{"formula": "BaLaV2O6", "sg": "P4/mmm, no. 123", "case": "(102) surface", "xc": "r²SCAN", "E_surf [J m⁻²]": 1.33}
{"formula": "Cu8O11", "sg": "Fdd2", "case": "(100) surface", "xc": "r²SCAN", "E_surf [J m⁻²]": 1.37}
{"formula": "KSbTe2", "sg": "C2/c, no. 15", "case": "(001) surface", "xc": "r2SCAN+rVV10", "remark": "perhaps lowered by a distortion", "E_surf [J m⁻²]": 0.22}
{"formula": "dicobalt silicide", "sg": "I4/mcm, no. 140", "case": "(112) surface", "xc": "r²SCAN", "E_surf [J m⁻²]": 1.96}
{"formula": "spinel Lu2MgSe4", "case": "(310) surface", "xc": "r²SCAN", "E_surf [J m⁻²]": 0.70}
{"formula": "Co2ZnB", "sg": "P-6m2", "case": "(0001) surface", "xc": "r²SCAN", "E_surf [J m⁻²]": 1.62}
{"formula": "Li14MgF16", "sg": "I4/mmm", "case": "(110) surface", "xc": "r²SCAN", "E_surf [J m⁻²]": 0.84}
{"formula": "In3Ti2S8", "sg": "Imm2, no. 44", "case": "(001) surface", "xc": "r²SCAN", "E_surf [J m⁻²]": 0.27}